Relaxed structures from a DFT study of a regular Al-O bond near the interface of Al2O3 on Si(001)

They can include metastable forms and reference structures, such as a clean host or a free molecule. Learned potentials proposed many of the starting structures, and made any amorphous part.

A reaction's end (Al54H6O93Si104), relaxed in r2SCAN:
257
Lattice="10.8885 0 0 0 10.8885 0 0.0498 0.3116 31.9149" pbc="T T T"
O 1.449 4.244 0.033
O 4.032 7.093 0.105
Si 8.367 2.579 0.546
Si 0.235 5.295 0.523
Si 5.104 5.921 0.53
Si 6.002 10.429 0.491
Si 7.733 8.762 0.635
Si 10.694 0.438 0.678
Si 2.561 3.189 0.691
Si 3.041 8.255 0.712
Si 6.863 1.338 1.838
Si 1.38 6.962 1.804
Si 6.802 6.973 1.837
Si 9.563 4.166 1.871
Si 9.491 9.695 1.879
Si 1.429 1.55 1.953
Si 4.102 4.341 1.979
Si 4.31 9.679 1.997
Si 5.512 2.84 3.148
Si 2.839 0.156 3.23
Si 8.203 5.59 3.159
Si 0.032 8.314 3.17
Si 8.204 0.136 3.344
Si 0.005 2.856 3.318
Si 2.705 5.661 3.307
Si 5.54 8.269 3.37
Si 6.853 4.217 4.541
Si 1.415 9.675 4.547
Si 4.153 1.539 4.596
Si 1.38 4.248 4.639
Si 9.555 6.958 4.559
Si 9.563 1.501 4.678
Si 4.103 6.96 4.67
Si 6.879 9.643 4.704
Si 5.489 5.562 5.946
Si 0.069 0.126 5.961
Si 5.487 0.159 5.986
Si 2.767 2.876 5.963
Si 8.191 2.891 5.976
Si 0.018 5.614 5.969
Si 2.746 8.338 5.978
Si 8.244 8.284 6.011
Si 1.41 1.5 7.329
Si 4.13 4.227 7.321
Si 9.557 4.246 7.337
Si 6.845 6.923 7.333
Si 1.396 6.966 7.337
Si 4.11 9.685 7.341
Si 9.606 9.668 7.339
Si 6.847 1.52 7.351
Si 2.753 0.142 8.706
Si 8.233 0.145 8.687
Si 0.031 2.862 8.683
Si 5.476 2.884 8.695
Si 2.775 5.591 8.678
Si 8.206 5.59 8.711
Si 0.054 8.325 8.709
Si 5.482 8.306 8.683
Si 4.119 1.512 10.034
Si 1.4 4.23 10.028
Si 9.565 6.981 10.049
Si 6.864 9.668 10.036
Si 9.569 1.505 10.084
Si 6.846 4.227 10.065
Si 4.135 6.937 10.063
Si 1.395 9.674 10.09
Si 5.519 0.179 11.363
Si 2.742 2.848 11.385
Si 8.174 2.856 11.439
Si 0.04 5.611 11.369
Si 5.533 5.607 11.441
Si 2.761 8.289 11.416
Si 8.209 8.319 11.436
Si 0.027 0.137 11.471
Si 4.16 4.173 12.696
Si 9.533 4.29 12.711
Si 4.181 9.682 12.668
Si 1.4 1.516 12.806
Si 6.825 1.486 12.838
Si 1.38 6.929 12.779
Si 9.519 9.679 12.85
Si 6.902 6.962 12.854
Si 2.821 5.518 14.008
Si 10.839 2.94 14.056
Si 5.53 8.422 14.098
Si 2.848 10.981 14.055
Si 5.441 2.858 14.178
Si 8.264 5.566 14.237
Si 10.875 8.27 14.164
Si 8.147 0.149 14.271
Si 4.147 6.977 15.256
Si 1.44 4.187 15.363
Si 1.429 9.668 15.369
Si 9.49 1.66 15.52
Si 4.089 1.45 15.558
Si 6.811 4.198 15.556
Si 9.6 6.939 15.686
Si 6.77 9.682 15.712
Si 0.443 0.594 16.415
Si 2.14 2.269 16.562
Si 2.671 8.137 16.618
Si 5.688 5.933 16.655
Si 0.519 5.801 16.759
Si 7.946 2.722 17.049
Si 7.988 8.115 17.026
Si 5.593 0.417 17.098
O 1.576 7.011 17.167
O 6.862 6.925 17.287
O 6.975 1.361 17.513
H 4.622 2.921 17.742
H 0.132 0.311 17.845
H 4.889 5.453 17.795
O 3.598 8.718 17.794
O 2.168 2.348 18.226
H 5.032 3.298 18.238
O 0.428 5.035 18.205
O 8.527 8.767 18.398
O 8.281 3.344 18.48
O 5.198 0.355 18.738
Al 1.058 3.625 19.248
Al 1.609 0.852 19.285
O 1.508 10.027 19.278
Al 7.024 0.884 19.414
Al 3.744 8.268 19.454
O 8.785 0.613 19.61
O 2.504 4.666 19.592
O 5.451 7.629 19.596
O 0.343 2.051 19.695
Al 1.169 6.049 19.748
O 5.422 4.716 19.848
O 7.932 5.616 19.862
Al 8.655 9.639 19.94
Al 6.273 6.169 20.036
O 2.261 7.472 20.002
O 10.702 7.211 20.091
Al 7.643 3.779 20.155
O 6.582 2.3 20.316
O 6.916 10.167 20.334
Al 4.436 0.204 20.423
Al 0.869 8.782 20.356
O 2.893 1.054 20.508
Al 9.833 1.599 20.639
Al 3.903 4.435 20.584
O 0.28 4.684 20.576
Al 9.136 6.631 20.706
O 4.286 9.396 20.711
O 10.183 9.633 20.808
Al 6.032 8.713 20.981
O 8.094 8.108 21.089
O 9.079 3.134 21.17
O 4.138 3.038 21.632
O 6.117 6.629 21.787
O 5.232 0.732 21.927
O 3.412 5.503 22.008
O 10.619 0.931 22.053
Al 2.813 1.912 22.059
Al 5.855 2.501 22.068
O 6.938 4.059 22.056
Al 10.449 4.433 22.149
O 1.391 9.213 22.113
O 9.094 5.69 22.237
O 1.526 3.123 22.375
Al 10.654 10.034 22.521
O 6.229 9.138 22.747
Al 4.663 6.469 22.754
O 7.375 1.67 22.906
Al 8.218 8.445 22.893
Al 6.679 10.931 22.91
Al 8.333 3.119 22.979
Al 2.182 4.648 22.981
O 0.728 5.607 23.061
Al 7.234 5.577 23.101
O 10.008 8.304 23.181
O 2.183 0.9 23.337
O 3.994 7.965 23.268
O 8.365 10.219 23.256
Al 2.44 8.77 23.412
Al 0.433 1.808 23.52
O 10.077 3.171 23.455
O 5.304 2.731 23.969
O 5.497 5.57 23.987
Al 10.914 6.992 23.952
O 7.667 7.149 23.962
O 7.958 4.349 24.314
Al 4.993 9.18 24.281
O 10.765 10.817 24.252
O 3.003 4.125 24.427
O 5.749 10.83 24.505
O 1.476 7.843 24.578
Al 4.764 4.205 24.71
O 3.216 9.764 24.722
Al 9.147 10.485 24.843
Al 2.159 0.446 25.091
Al 5.087 1.424 25.093
O 1.049 2.059 25.302
O 10.259 6.161 25.361
Al 8.879 5.063 25.596
O 5.721 8.29 25.649
O 3.458 1.578 25.706
Al 7.41 7.68 25.65
O 8.564 9.048 25.705
Al 2.324 3.165 25.857
O 8.571 0.614 26.189
Al 2.011 8.441 26.202
O 7.727 6.097 26.448
O 1.449 10.222 26.438
O 4.501 4.344 26.488
O 1.857 4.918 26.544
O 5.887 2.021 26.566
O 9.881 4.225 26.813
O 3.48 7.438 26.76
Al 0.291 5.746 26.916
Al 3.397 5.704 27.063
Al 7.367 1.374 27.179
O 0.81 7.522 27.185
Al 5.194 8.111 27.419
Al 8.237 9.754 27.369
O 2.738 2.897 27.738
Al 4.734 2.865 27.679
O 7.26 8.29 27.684
Al 0.418 10.863 27.742
Al 9.683 2.98 27.996
O 9.947 9.724 27.962
O 7.971 2.652 28.178
Al 7.623 6.589 28.174
O 7.06 10.89 28.216
O 10.625 1.521 28.336
O 5.663 6.544 28.265
O 4.688 9.428 28.377
O 9.447 6.886 28.528
Al 10.652 8.132 28.486
O 0.526 5.227 28.683
O 4.436 1.355 28.773
O 3.323 5.281 28.847
Al 2.708 1.542 28.95
Al 1.915 4.195 28.883
O 1.805 10.94 28.933
O 5.608 3.778 28.956
Al 5.46 10.755 29.118
O 7.967 5.226 29.297
Al 5.009 5.401 29.417
Al 7.29 3.638 29.53
Al 9.82 5.41 29.618
O 9.913 3.516 29.685
O 1.652 2.691 29.899
O 0.574 8.577 29.891
Al 10.855 2.074 30.182
Al 1.408 9.941 30.376
O 5.707 10.919 30.837
O 0.395 0.427 31.029
O 5.531 5.555 31.035
O 7.537 3.159 31.153
O 10.295 6.018 31.167
H 8.201 8.696 31.165
H 3.431 2.877 31.529
O 2.63 9.622 31.5
O 9.786 1.985 31.882

A reaction's end (Al54H6O93Si104), relaxed in r2SCAN:
257
Lattice="10.8885 0 0 0 10.8885 0 0.0498 0.3116 31.9149" pbc="T T T"
O 4.074 7.104 0.08
Si 8.38 2.58 0.548
Si 0.267 5.305 0.506
Si 5.138 5.929 0.521
Si 6.028 10.437 0.488
Si 2.596 3.208 0.646
Si 7.766 8.772 0.607
Si 10.712 0.43 0.677
Si 3.074 8.265 0.678
Si 6.894 1.335 1.838
Si 1.421 6.968 1.776
Si 6.849 6.976 1.807
Si 1.47 1.558 1.91
Si 9.608 4.158 1.853
Si 9.522 9.686 1.865
Si 4.135 4.343 1.955
Si 4.342 9.676 1.98
Si 5.55 2.846 3.127
Si 8.251 5.593 3.129
Si 0.076 8.314 3.145
Si 2.879 0.166 3.197
Si 8.249 0.134 3.326
Si 0.055 2.852 3.292
Si 2.746 5.665 3.28
Si 5.585 8.265 3.34
Si 6.905 4.217 4.51
Si 9.607 6.954 4.528
Si 1.465 9.676 4.514
Si 4.2 1.538 4.564
Si 1.432 4.245 4.607
Si 4.156 6.953 4.639
Si 9.619 1.494 4.651
Si 6.931 9.635 4.67
Si 0.127 0.122 5.932
Si 5.548 0.157 5.938
Si 2.823 2.877 5.93
Si 8.248 2.888 5.939
Si 0.075 5.61 5.931
Si 5.545 5.559 5.915
Si 2.804 8.338 5.94
Si 8.3 8.281 5.975
Si 1.477 1.495 7.291
Si 6.908 1.509 7.306
Si 4.192 4.22 7.288
Si 9.622 4.239 7.293
Si 6.909 6.918 7.294
Si 1.458 6.957 7.294
Si 4.186 9.68 7.289
Si 9.668 9.658 7.303
Si 2.844 0.14 8.647
Si 8.297 0.139 8.643
Si 0.101 2.861 8.639
Si 2.837 5.585 8.639
Si 5.55 8.303 8.639
Si 5.543 2.872 8.651
Si 8.278 5.586 8.66
Si 0.123 8.313 8.664
Si 4.188 1.507 10
Si 9.644 1.498 10.026
Si 1.47 4.22 9.995
Si 6.926 4.216 10
Si 4.206 6.931 10.013
Si 9.643 6.961 10.006
Si 1.504 9.658 10.008
Si 6.936 9.657 9.994
Si 5.596 0.173 11.319
Si 0.116 5.598 11.342
Si 0.156 0.132 11.355
Si 2.812 2.841 11.359
Si 8.262 2.865 11.378
Si 5.607 5.586 11.363
Si 2.836 8.277 11.371
Si 8.289 8.3 11.382
Si 4.245 4.176 12.649
Si 4.248 9.679 12.617
Si 9.618 4.272 12.692
Si 1.468 6.909 12.749
Si 9.695 9.659 12.702
Si 1.456 1.498 12.766
Si 6.918 1.501 12.762
Si 6.973 6.913 12.776
Si 8.386 0.177 14.045
Si 2.909 5.501 13.991
Si 5.614 8.382 13.993
Si 2.907 10.974 14.011
Si 0.023 2.915 14.056
Si 5.519 2.86 14.125
Si 0.067 8.253 14.116
Si 8.326 5.542 14.202
Si 4.232 6.977 15.238
Si 1.497 9.652 15.339
Si 7.094 9.652 15.345
Si 1.551 4.13 15.355
Si 4.178 1.439 15.488
Si 9.544 1.63 15.525
Si 6.879 4.18 15.545
Si 9.664 6.918 15.639
Si 0.518 0.573 16.406
Si 5.868 0.245 16.619
Si 2.244 2.223 16.619
Si 5.772 5.939 16.64
Si 2.68 8.07 16.587
Si 0.55 5.736 16.7
Si 8.065 8.155 16.956
Si 7.914 2.654 17.09
O 1.598 6.946 17.121
O 6.887 7.021 17.222
O 6.854 1.321 17.551
H 4.697 9.502 17.719
H 0.185 0.265 17.826
H 5.02 5.414 17.796
O 5.438 10.162 17.837
O 3.518 8.585 17.866
O 0.394 5.011 18.158
O 2.18 2.318 18.287
O 8.534 8.845 18.332
O 8.242 3.292 18.513
Al 1.561 0.855 19.348
Al 0.947 3.639 19.276
O 1.492 10.022 19.312
H 5.014 0.903 19.398
Al 6.862 0.895 19.49
Al 3.637 8.261 19.567
O 8.669 0.638 19.65
O 0.26 2.045 19.698
O 2.374 4.672 19.681
O 5.338 7.606 19.701
Al 1.059 6.069 19.751
O 5.294 4.724 19.869
O 7.851 5.592 19.895
Al 8.583 9.659 19.914
Al 6.186 6.139 20.118
O 10.609 7.258 20.069
O 2.158 7.472 20.079
Al 7.652 3.764 20.209
O 6.828 10.155 20.305
O 6.59 2.334 20.432
Al 0.784 8.805 20.383
O 0.059 4.754 20.506
Al 3.806 4.435 20.635
Al 4.296 0.299 20.701
O 2.697 1.044 20.704
Al 9.759 1.578 20.675
Al 9.093 6.584 20.731
O 4.212 9.455 20.748
O 10.112 9.682 20.814
Al 5.957 8.758 20.993
O 8.046 8.105 21.085
O 9.066 3.13 21.248
O 4.054 3.031 21.689
O 6.102 6.607 21.861
O 5.2 0.757 22.125
O 10.535 0.948 22.119
Al 2.598 2.071 22.123
O 6.899 4.073 22.123
O 3.394 5.544 22.055
Al 5.809 2.533 22.154
O 1.402 3.36 22.244
Al 10.481 4.387 22.17
O 1.318 9.257 22.151
O 9.059 5.674 22.283
Al 10.561 10.047 22.545
Al 4.645 6.49 22.817
O 6.17 9.165 22.769
Al 8.155 8.44 22.885
O 7.363 1.692 23.017
Al 8.308 3.148 23.04
Al 2.137 4.756 23.023
Al 6.655 10.961 23.01
Al 7.204 5.585 23.145
O 0.682 5.696 23.058
O 9.948 8.331 23.201
O 3.942 7.976 23.316
O 8.316 10.209 23.281
O 2.011 1.101 23.443
Al 2.393 8.802 23.43
O 10.052 3.171 23.556
Al 0.237 1.709 23.715
O 5.265 2.759 24.025
Al 10.856 7.033 23.983
O 7.621 7.169 23.994
O 5.443 5.587 24.065
Al 4.95 9.216 24.304
O 10.655 10.839 24.314
O 2.92 4.089 24.433
O 7.919 4.369 24.368
O 1.427 7.896 24.617
O 3.203 9.896 24.615
O 5.769 10.831 24.621
Al 4.685 4.218 24.749
Al 9.045 10.478 24.887
Al 2.154 0.484 25.149
Al 5.064 1.44 25.135
O 10.221 6.181 25.389
O 0.958 2.025 25.492
Al 8.838 5.091 25.634
Al 7.342 7.688 25.675
O 5.655 8.299 25.681
O 3.431 1.616 25.759
O 8.496 9.05 25.757
Al 2.25 3.184 25.918
O 8.525 0.626 26.229
Al 1.921 8.413 26.27
O 1.435 10.202 26.444
O 4.422 4.356 26.522
O 1.809 4.953 26.535
O 7.686 6.123 26.485
O 5.849 2.048 26.608
O 3.411 7.456 26.799
O 9.839 4.251 26.853
Al 0.244 5.74 26.946
Al 3.335 5.718 27.11
Al 7.322 1.389 27.214
O 0.734 7.515 27.234
Al 8.185 9.76 27.419
Al 5.142 8.126 27.452
Al 4.674 2.875 27.704
O 7.196 8.306 27.742
Al 0.378 10.884 27.728
O 2.678 2.933 27.797
Al 9.648 2.99 28.022
O 9.912 9.736 27.985
O 7.937 2.664 28.209
Al 7.574 6.604 28.211
O 7.012 10.904 28.248
O 5.602 6.548 28.277
O 10.575 1.522 28.366
O 4.63 9.442 28.409
Al 10.595 8.144 28.536
O 9.388 6.905 28.584
O 0.493 5.231 28.712
O 4.383 1.363 28.795
O 3.271 5.299 28.898
O 1.766 10.942 28.919
Al 2.657 1.549 28.973
O 5.56 3.781 28.977
Al 1.87 4.205 28.997
Al 5.412 10.769 29.139
O 7.925 5.228 29.317
Al 4.968 5.405 29.435
Al 7.241 3.646 29.555
Al 9.777 5.414 29.642
O 9.889 3.523 29.71
O 0.553 8.568 29.925
O 1.608 2.671 29.956
Al 10.808 2.058 30.196
Al 1.402 9.937 30.367
O 5.7 10.944 30.847
O 0.385 0.407 31.028
O 5.552 5.547 31.032
H 8.233 8.717 31.133
O 7.527 3.16 31.169
O 10.286 6.028 31.179
H 3.477 2.92 31.479
O 2.657 9.626 31.462
O 9.786 1.97 31.881
O 1.546 4.591 31.892

A reaction's end (Al54H6O93Si104), relaxed in HSE06:
257
Lattice="10.8885 0 0 0 10.8885 0 0.0498 0.3116 31.9149" pbc="T T T"
O 1.422 4.23 0.088
O 4.015 7.092 0.132
Si 0.217 5.291 0.547
Si 5.093 5.925 0.54
Si 5.996 10.426 0.51
Si 8.365 2.582 0.557
Si 10.689 0.459 0.687
Si 2.541 3.184 0.728
Si 3.022 8.249 0.735
Si 7.726 8.767 0.671
Si 6.86 1.339 1.847
Si 1.367 6.957 1.826
Si 9.545 4.168 1.894
Si 6.787 6.977 1.858
Si 9.488 9.709 1.896
Si 1.413 1.553 1.991
Si 4.099 4.341 1.991
Si 4.297 9.679 2.01
Si 2.833 0.157 3.249
Si 5.51 2.841 3.159
Si 8.189 5.596 3.178
Si 0.025 8.321 3.184
Si 10.879 2.864 3.342
Si 2.702 5.661 3.322
Si 8.2 0.145 3.357
Si 5.529 8.275 3.385
Si 4.149 1.543 4.606
Si 6.846 4.219 4.556
Si 9.548 6.964 4.57
Si 1.41 9.676 4.563
Si 9.553 1.507 4.698
Si 1.375 4.253 4.654
Si 4.096 6.963 4.684
Si 6.874 9.649 4.713
Si 0.065 0.132 5.971
Si 5.485 0.166 5.995
Si 2.765 2.881 5.972
Si 8.184 2.898 5.991
Si 0.015 5.622 5.978
Si 5.484 5.566 5.956
Si 2.741 8.342 5.991
Si 8.239 8.291 6.019
Si 1.409 1.505 7.335
Si 4.127 4.232 7.329
Si 9.555 4.253 7.345
Si 6.842 6.928 7.338
Si 1.392 6.971 7.347
Si 4.109 9.691 7.347
Si 9.603 9.674 7.346
Si 6.843 1.526 7.361
Si 2.753 0.148 8.711
Si 8.234 0.152 8.691
Si 0.032 2.869 8.686
Si 5.474 2.891 8.701
Si 2.774 5.597 8.682
Si 8.206 5.598 8.715
Si 0.053 8.332 8.715
Si 5.482 8.313 8.686
Si 4.118 1.518 10.037
Si 1.402 4.235 10.03
Si 6.867 9.673 10.037
Si 9.571 1.513 10.086
Si 6.847 4.235 10.066
Si 4.136 6.944 10.064
Si 9.566 6.988 10.051
Si 1.396 9.682 10.093
Si 5.524 0.187 11.359
Si 2.744 2.855 11.386
Si 8.177 2.865 11.435
Si 0.045 5.619 11.366
Si 5.536 5.617 11.439
Si 2.765 8.297 11.414
Si 8.212 8.326 11.435
Si 0.031 0.147 11.47
Si 4.164 4.182 12.691
Si 9.539 4.298 12.704
Si 4.188 9.691 12.662
Si 1.404 1.524 12.807
Si 6.829 1.496 12.831
Si 1.386 6.936 12.774
Si 9.524 9.688 12.844
Si 6.906 6.969 12.85
Si 10.842 2.948 14.05
Si 2.826 5.526 14.003
Si 2.859 10.992 14.048
Si 5.535 8.431 14.091
Si 5.449 2.87 14.169
Si 8.274 5.576 14.227
Si 10.883 8.278 14.153
Si 8.154 0.16 14.259
Si 4.159 6.98 15.25
Si 1.442 4.195 15.353
Si 1.444 9.671 15.353
Si 4.098 1.464 15.547
Si 9.497 1.665 15.509
Si 6.827 4.207 15.544
Si 9.609 6.949 15.674
Si 6.781 9.695 15.697
Si 0.46 0.602 16.387
Si 2.145 2.28 16.547
Si 5.711 5.943 16.644
Si 2.679 8.138 16.607
Si 0.525 5.809 16.752
Si 7.956 2.727 17.039
Si 8.001 8.131 17.009
Si 5.609 0.433 17.082
O 1.578 7.019 17.138
O 6.876 6.948 17.259
O 6.988 1.368 17.498
H 4.653 2.952 17.646
H 0.154 0.317 17.819
H 4.933 5.458 17.794
O 3.592 8.71 17.796
O 2.151 2.356 18.209
H 5.013 3.339 18.174
O 0.443 5.049 18.202
O 8.536 8.779 18.381
O 8.286 3.343 18.47
O 5.213 0.369 18.718
Al 1.055 3.627 19.245
Al 1.607 0.856 19.279
O 1.486 10.036 19.288
Al 7.032 0.889 19.401
Al 3.732 8.264 19.453
O 8.788 0.609 19.609
O 2.49 4.662 19.618
O 5.434 7.61 19.624
O 0.346 2.051 19.696
O 5.393 4.715 19.849
Al 1.157 6.045 19.754
O 7.917 5.605 19.865
Al 8.652 9.635 19.931
O 2.246 7.473 19.997
Al 7.654 3.768 20.149
Al 6.259 6.152 20.064
O 10.691 7.205 20.097
O 6.585 2.3 20.306
O 6.917 10.167 20.312
Al 4.447 0.217 20.399
Al 0.856 8.781 20.357
O 2.904 1.063 20.488
Al 9.836 1.592 20.637
Al 3.891 4.431 20.603
O 0.261 4.678 20.568
Al 9.124 6.624 20.705
O 4.287 9.412 20.682
O 10.169 9.622 20.815
Al 6.024 8.729 20.964
O 8.081 8.101 21.081
O 9.075 3.123 21.164
O 4.136 3.031 21.643
O 6.122 6.6 21.808
O 5.237 0.731 21.909
O 3.411 5.496 22.029
O 10.616 0.921 22.05
Al 2.813 1.901 22.052
Al 5.859 2.497 22.062
O 6.939 4.048 22.056
Al 10.443 4.431 22.146
O 1.378 9.197 22.117
O 9.089 5.685 22.233
O 1.534 3.115 22.382
Al 10.646 10.026 22.523
O 6.219 9.136 22.73
Al 4.666 6.462 22.768
O 7.37 1.665 22.904
Al 8.209 8.437 22.885
Al 6.671 10.927 22.903
Al 8.331 3.115 22.97
Al 2.177 4.638 22.992
O 0.723 5.598 23.057
Al 7.231 5.569 23.102
O 9.998 8.296 23.186
O 2.174 0.884 23.322
O 3.99 7.962 23.261
O 8.351 10.208 23.255
O 10.077 3.162 23.439
Al 2.431 8.758 23.411
Al 0.434 1.8 23.508
Al 10.909 6.985 23.949
O 5.302 2.728 23.973
O 5.495 5.561 24
O 7.66 7.145 23.959
O 10.752 10.811 24.249
O 7.968 4.346 24.308
Al 4.985 9.175 24.275
O 2.993 4.137 24.451
O 5.733 10.823 24.489
O 1.473 7.83 24.576
Al 4.76 4.196 24.714
O 3.203 9.749 24.718
Al 9.137 10.47 24.839
Al 2.15 0.433 25.079
Al 5.087 1.417 25.089
O 1.054 2.048 25.29
O 10.274 6.144 25.361
Al 8.884 5.06 25.593
Al 7.404 7.677 25.647
O 5.716 8.291 25.645
O 3.455 1.561 25.679
O 8.562 9.036 25.7
Al 2.34 3.133 25.854
O 8.545 0.586 26.19
Al 2.01 8.434 26.198
O 7.737 6.098 26.442
O 1.451 10.218 26.443
O 4.514 4.337 26.489
O 5.879 2 26.572
O 1.863 4.88 26.613
O 9.877 4.22 26.814
O 3.479 7.43 26.757
Al 0.286 5.743 26.925
Al 3.421 5.698 27.067
Al 7.36 1.36 27.191
O 0.809 7.516 27.183
Al 5.202 8.111 27.42
Al 8.236 9.753 27.356
O 2.774 2.867 27.719
Al 4.747 2.861 27.692
O 7.257 8.285 27.671
Al 0.424 10.859 27.751
O 9.946 9.725 27.945
Al 9.679 2.979 27.999
O 7.97 2.643 28.178
Al 7.628 6.587 28.167
O 7.064 10.88 28.231
O 10.627 1.522 28.333
O 5.666 6.538 28.26
O 4.702 9.42 28.387
O 9.443 6.893 28.537
Al 10.648 8.137 28.477
O 0.514 5.233 28.687
O 4.448 1.351 28.797
Al 1.916 4.2 28.794
O 3.337 5.269 28.84
O 1.808 10.952 28.944
Al 2.72 1.547 28.956
O 5.622 3.777 28.964
Al 5.467 10.745 29.136
O 7.973 5.226 29.29
Al 5.017 5.399 29.42
Al 7.306 3.637 29.537
Al 9.822 5.414 29.625
O 9.906 3.513 29.684
O 1.656 2.719 29.859
O 0.56 8.612 29.873
Al 10.873 2.089 30.174
Al 1.403 9.957 30.386
O 5.711 10.902 30.855
O 0.409 0.457 31.043
O 5.518 5.574 31.04
O 7.541 3.172 31.163
O 10.292 6.007 31.18
H 8.198 8.699 31.205
O 2.598 9.609 31.526
H 3.381 2.857 31.557
O 9.787 1.999 31.895
